DFT results

| formula | symmetry | method | atomic volume [Å³ per atom] |
|---|---|---|---|
| In₂GaAlP₄ | Pm | GFN1-xTB (tight binding) | 23.9 |